* FeCo4Ni (P3m1): LAK DOS within ~0.2 eV of EF 0.672 states/eV per atom, near-EF spin polarization -64.88 %, largest atomic spin magnetic moment 2.854 Bohr magnetons
* TiCo7 (Fm-3m), on the lattice of TiRh7: r2SCAN (remark: doubtful) DOS within ~0.2 eV of EF 0.527 states/eV per atom, near-EF spin polarization -19.68 %, largest atomic spin magnetic moment 2.008 Bohr magnetons